According to PBEsol ΔSCF on r²SCAN+rVV10 geometries, a surface Co atom (bonded to H and 9 Co; level with the adsorbate-free surface's top heavy atom; one of 2 alike) beside reacted RuCp2 (split into C10H9Ru (on Co) and H (on Co)) on clean Co(0001) (adsorption density 1.19 nm⁻²) (remark: its lab check passed, but had no case like this; other products may be lower; about the mean of a spin-split line) has a core-level Co 2p3/2 binding-energy shift (relative to the substrate's own line) of -0.18 eV.